Calculations on intermetallic LaTi₂Co₂ (I4/mmm, no. 139) with r²SCAN yield a number of electrons in occupied 3d states per Co atom of 7.9 and a band center ε_3d − E_F of occupied Co states of -1.81 eV.
Calculations on Tl2BaP4O12 (I-4) with r²SCAN yield a number of electrons in occupied 3p states per P atom of 1.2, a phosphorus 3p band centre (filled states only, valence band top at zero) of -5.65 eV, a number of electrons in occupied 2p states per O atom of 5.0 and an oxygen 2p band centre (filled states only, valence band top at zero) of -2.84 eV.
Calculations on Ca₃Ir₈B₆ (calcium iridium boride) (Fmmm, no. 69) with r²SCAN yield a number of electrons in occupied 5d states per Ir atom of 8.0, a band center ε_5d − E_F of occupied Ir states of -3.49 eV, a number of electrons in occupied 2p states per B atom of 2.6 and a band center ε_2p − E_F of occupied B states of -4.67 eV.
With r²SCAN+rVV10, we obtain for FrLaHgTe₃ (francium lanthanum mercury telluride) (Cmcm, no. 63) a number of electrons in occupied 5d states per Hg atom of 9.9, a mercury 5d band centre (filled states only, valence band top at zero) of -6.75 eV, a number of electrons in occupied 5d states per La atom of 1.9, a number of electrons in occupied 4f states per La atom of 0.2, a lanthanum 4f band centre (filled states only, valence band top at zero) of -0.83 eV and a number of electrons in occupied 5s states per Te atom of 1.8.
With r²SCAN+rVV10, we obtain for anti-PbCl2-type Rb₂S a number of electrons in occupied 4p states per Rb atom of 6.0, a rubidium 4p band centre (filled states only, valence band top at zero) of -10.81 eV, a number of electrons in occupied 3p states per S atom of 5.4 and a sulfur 3p band centre (filled states only, valence band top at zero) of -0.37 eV.
Calculations on Ba₃P₃O₁₀Cl (Pca2₁, no. 29) with r²SCAN yield a number of electrons in occupied 5p states per Ba atom of 6.0, a barium 5p band centre (filled states only, valence band top at zero) of -10.07 eV, a number of electrons in occupied 3p states per P atom of 1.1, a phosphorus 3p band centre (filled states only, valence band top at zero) of -5.13 eV, a number of electrons in occupied 2p states per O atom of 5.1 and an oxygen 2p band centre (filled states only, valence band top at zero) of -2.56 eV.
With r²SCAN+U, we obtain for Sr₂CeTi₂O₇ (strontium cerium titanium oxide) (I4/mmm, no. 139) a number of electrons in occupied 2p states per O atom of 5.1 and a band center ε_2p − E_F of occupied O states of -5.48 eV.
With r²SCAN, we obtain for intermetallic Cu₆AuGa₂ (Immm, no. 71) a number of electrons in occupied 3d states per Cu atom of 9.7, a band center ε_3d − E_F of occupied Cu states of -3.17 eV, a number of electrons in occupied 5d states per Au atom of 9.7, a band center ε_5d − E_F of occupied Au states of -5.02 eV, a number of electrons in occupied 4s states per Ga atom of 1.4 and a band center ε_4s − E_F of occupied Ga states of -6.83 eV.
Calculations on Ba₄GeO (C2/c, no. 15) with r²SCAN yield a number of electrons in occupied 2p states per O atom of 5.3 and a band center ε_2p − E_F of occupied O states of -3.82 eV.
With r²SCAN+rVV10, we obtain for Cs₂AuPS₄ (Pbcm, no. 57) a number of electrons in occupied 5p states per Cs atom of 6.0, a cesium 5p band centre (filled states only, valence band top at zero) of -7.58 eV, a number of electrons in occupied 5d states per Au atom of 9.6, a gold 5d band centre (filled states only, valence band top at zero) of -2.77 eV, a number of electrons in occupied 3p states per P atom of 2.8 and a number of electrons in occupied 3p states per S atom of 4.7.
With r²SCAN, we obtain for intermetallic TaWMo₆ (P4/mmm, no. 123) a number of electrons in occupied 5d states per Ta atom of 3.9, a band center ε_5d − E_F of occupied Ta states of -2.61 eV, a number of electrons in occupied 5d states per W atom of 4.8, a band center ε_5d − E_F of occupied W states of -2.92 eV, a number of electrons in occupied 4d states per Mo atom of 5.2 and a band center ε_4d − E_F of occupied Mo states of -2.79 eV.
With r²SCAN+rVV10, we obtain for Sr₂ScO₃I (P4/nmm, no. 129) a number of electrons in occupied 3d states per Sc atom of 1.3, a scandium 3d band centre (filled states only, valence band top at zero) of -2.26 eV, a number of electrons in occupied 2p states per O atom of 5.2, an oxygen 2p band centre (filled states only, valence band top at zero) of -1.74 eV, a number of electrons in occupied 5p states per I atom of 5.6 and an iodine 5p band centre (filled states only, valence band top at zero) of -1.19 eV.
Calculations on Ba₂TcF₈ (barium technetium fluoride) (C2/m, no. 12) with r²SCAN yield a number of electrons in occupied 5p states per Ba atom of 5.9, a barium 5p band centre (filled states only, valence band top at zero) of -10.30 eV, a number of electrons in occupied 4d states per Tc atom of 4.5, a technetium 4d band centre (filled states only, valence band top at zero) of -3.29 eV, a number of electrons in occupied 2p states per F atom of 5.7 and a fluorine 2p band centre (filled states only, valence band top at zero) of -3.57 eV.
Calculations on In₂NpSbO₈ (Cmmm, no. 65) with r²SCAN yield a number of electrons in occupied 5s states per In atom of 0.5, an indium 5s band centre (filled states only, valence band top at zero) of -6.15 eV, a number of electrons in occupied 5p states per In atom of 0.7, an indium 5p band centre (filled states only, valence band top at zero) of -4.38 eV, a number of electrons in occupied 6d states per Np atom of 1.4 and a neptunium 6d band centre (filled states only, valence band top at zero) of -4.46 eV.
With r²SCAN, we obtain for PbHfSi₂O₇ (C2, no. 5) a number of electrons in occupied 3p states per Si atom of 0.9, a silicon 3p band centre (filled states only, valence band top at zero) of -4.91 eV, a number of electrons in occupied 2p states per O atom of 5.1 and an oxygen 2p band centre (filled states only, valence band top at zero) of -3.21 eV.
Calculations on NaTlCa2O4 (Imma) with r²SCAN yield a number of electrons in occupied 6s states per Tl atom of 1.0, a thallium 6s band centre (filled states only, valence band top at zero) of -5.01 eV, a number of electrons in occupied 6p states per Tl atom of 0.8, a thallium 6p band centre (filled states only, valence band top at zero) of -2.34 eV, a number of electrons in occupied 2p states per O atom of 5.2 and an oxygen 2p band centre (filled states only, valence band top at zero) of -1.24 eV.
With r²SCAN, we obtain for InHf₃N₂ (indium hafnium nitride) (P6₃/mmc, no. 194) a number of electrons in occupied 5s states per In atom of 1.1, a band center ε_5s − E_F of occupied In states of -5.74 eV, a number of electrons in occupied 5p states per In atom of 2.2, a band center ε_5p − E_F of occupied In states of -3.00 eV, a number of electrons in occupied 5d states per Hf atom of 2.6 and a band center ε_5d − E_F of occupied Hf states of -3.21 eV.
Calculations on Ni₄PdAlAs (nickel palladium aluminum arsenide) (P4/mmm, no. 123) with r²SCAN yield a number of electrons in occupied 4s states per As atom of 1.6, a band center ε_4s − E_F of occupied As states of -12.91 eV, a number of electrons in occupied 4p states per As atom of 3.8 and a band center ε_4p − E_F of occupied As states of -5.32 eV.
Calculations on DyZnTl (P63/mmc) with r²SCAN yield a number of electrons in occupied 6p states per Tl atom of 2.9 and a band center ε_6p − E_F of occupied Tl states of -2.26 eV.
With r²SCAN, we obtain for Mg₃IrAl₃Si₂ (magnesium iridium aluminum silicide) (P6̄2m, no. 189) a number of electrons in occupied 5d states per Ir atom of 8.4, a band center ε_5d − E_F of occupied Ir states of -2.86 eV, a number of electrons in occupied 3p states per Al atom of 2.4, a band center ε_3p − E_F of occupied Al states of -3.99 eV, a number of electrons in occupied 3p states per Si atom of 3.7 and a band center ε_3p − E_F of occupied Si states of -2.81 eV.
With r²SCAN, we obtain for LaYNi10 (Pmmm) a number of electrons in occupied 3d states per Ni atom of 8.8 and a band center ε_3d − E_F of occupied Ni states of -1.94 eV.
Calculations on Mn2PdCuSb2 (R3m) with r²SCAN yield a number of electrons in occupied 5s states per Sb atom of 1.7, a band center ε_5s − E_F of occupied Sb states of -10.04 eV, a number of electrons in occupied 5p states per Sb atom of 4.0 and a band center ε_5p − E_F of occupied Sb states of -3.66 eV.
Calculations on Zr₃Ru₃SiP₂ (P6̄2m, no. 189) with r²SCAN yield a number of electrons in occupied 4d states per Zr atom of 3.1, a band center ε_4d − E_F of occupied Zr states of -3.20 eV, a number of electrons in occupied 4d states per Ru atom of 7.4, a band center ε_4d − E_F of occupied Ru states of -2.90 eV, a number of electrons in occupied 3p states per Si atom of 2.8 and a band center ε_3p − E_F of occupied Si states of -4.21 eV.
Calculations on CrSeS (P2₁/m, no. 11) with r²SCAN+rVV10 yield a number of electrons in occupied 3d states per Cr atom of 4.8, a band center ε_3d − E_F of occupied Cr states of -2.26 eV, a number of electrons in occupied 4p states per Se atom of 4.3, a band center ε_4p − E_F of occupied Se states of -2.64 eV, a number of electrons in occupied 3p states per S atom of 4.5 and a band center ε_3p − E_F of occupied S states of -3.17 eV.
With r²SCAN, we obtain for intermetallic RhCu₂Zn₆ (C2/m, no. 12) a number of electrons in occupied 4d states per Rh atom of 8.8, a band center ε_4d − E_F of occupied Rh states of -2.40 eV, a number of electrons in occupied 3d states per Cu atom of 9.8, a band center ε_3d − E_F of occupied Cu states of -3.45 eV, a number of electrons in occupied 3d states per Zn atom of 10 and a band center ε_3d − E_F of occupied Zn states of -7.85 eV.
Calculations on Er₂ReC₂ (erbium rhenium carbide) (Pnma, no. 62) with r²SCAN yield a number of electrons in occupied 5d states per Er atom of 2.0, a number of electrons in occupied 5d states per Re atom of 5.6, a band center ε_5d − E_F of occupied Re states of -3.30 eV, a number of electrons in occupied 2p states per C atom of 3.3 and a band center ε_2p − E_F of occupied C states of -3.48 eV.
Calculations on intermetallic AgGa₄Al₅ (C2/m, no. 12) with r²SCAN yield a number of electrons in occupied 3p states per Al atom of 2.0 and a band center ε_3p − E_F of occupied Al states of -4.67 eV.
With r²SCAN+rVV10, we obtain for Hg₄GeS₆ (Cc, no. 9) a number of electrons in occupied 5d states per Hg atom of 9.9, a mercury 5d band centre (filled states only, valence band top at zero) of -6.19 eV, a number of electrons in occupied 4s states per Ge atom of 1.2, a germanium 4s band centre (filled states only, valence band top at zero) of -10.32 eV, a number of electrons in occupied 4p states per Ge atom of 2.3 and a number of electrons in occupied 3p states per S atom of 4.8.
Calculations on SrRhGa2 (Pnma) with r²SCAN yield a number of electrons in occupied 4d states per Rh atom of 8.5, a band center ε_4d − E_F of occupied Rh states of -2.56 eV, a number of electrons in occupied 4s states per Ga atom of 1.2, a band center ε_4s − E_F of occupied Ga states of -6.75 eV, a number of electrons in occupied 4p states per Ga atom of 2.3 and a band center ε_4p − E_F of occupied Ga states of -2.84 eV.
Calculations on Fe₂Rh₅ZnB₂ (iron rhodium zinc boride) (P4/mbm, no. 127) with r²SCAN yield a number of electrons in occupied 2p states per B atom of 2.4 and a band center ε_2p − E_F of occupied B states of -4.99 eV.
With r²SCAN+rVV10, we obtain for TlAc2AgS4 (Cmcm) a number of electrons in occupied 5f states per Ac atom of 0.5, an actinium 5f band centre (filled states only, valence band top at zero) of -2.66 eV, a number of electrons in occupied 3p states per S atom of 4.7 and a sulfur 3p band centre (filled states only, valence band top at zero) of -1.97 eV.
Calculations on Sr₂PtSbN (P4/mmm, no. 123) with r²SCAN+rVV10 yield a number of electrons in occupied 5d states per Pt atom of 8.5, a band center ε_5d − E_F of occupied Pt states of -3.74 eV, a number of electrons in occupied 5s states per Sb atom of 1.8, a band center ε_5s − E_F of occupied Sb states of -8.74 eV, a number of electrons in occupied 5p states per Sb atom of 4.6 and a band center ε_5p − E_F of occupied Sb states of -1.77 eV.